Simulation summary

Calculations on the thorium(IV) sulfide(111) surface (Fm-3m) (film thickness 11.4 Å) with r²SCAN yield a VBM depth below vacuum of 6.45 eV.
Calculations on the Ca2Ti3O8(110) surface (C2/m) (film thickness 5.2 Å) with r2SCAN+D3(BJ) yield a VBM depth below vacuum of 6.93 eV.
Calculations on neutral V_Co in a sheet of CoTeI (supercell of 36 atoms) with r²SCAN (remark: doubtful) yield a VBM depth below vacuum of 4.99 eV.
With r²SCAN, we obtain for the (100) surface of Ag2CdSiTe4 (I-42m) (15.7 Å film) a VBM depth below vacuum of 5.63 eV.
Calculations on the PdTl2Br2Cl4(100) surface (I4/mmm) (film thickness 6.9 Å) with HSE06 yield a VBM depth below vacuum of 7.70 eV.
With r²SCAN, we obtain for the NaTl2CrCl6(11-20) surface (P-3m1) (film thickness 6.9 Å) a VBM depth below vacuum of 6.89 eV.
Calculations on the AlBN2(11-20) surface (R3m) (film thickness 8.5 Å) with LDA yield a VBM depth below vacuum of 5.33 eV.
Calculations on a (10-10) film of MgSc2SnO6 (around 9 Å in thickness, indices relative to the ordered structure's axes, outermost Sc exchanged for Ga) with r²SCAN yield a VBM depth below vacuum of 6.33 eV.
With PBEsol, we obtain for the (11-20) surface of InAlSe2 (R3m) (5.6 Å film) a VBM depth below vacuum of 4.97 eV.
With HSE06, we obtain for the Pb2SnS3(010) surface (Pmmn) (film thickness 12.4 Å) a VBM depth below vacuum of 4.57 eV.
Calculations on the GaAlSb2(100) surface (Pmn21) (film thickness 8.7 Å) with MS1 yield a VBM depth below vacuum of 5.06 eV.
With SCAN, we obtain for the AgBr3(11-20) surface (R-3m) (film thickness 6.3 Å) a VBM depth below vacuum of 6.54 eV.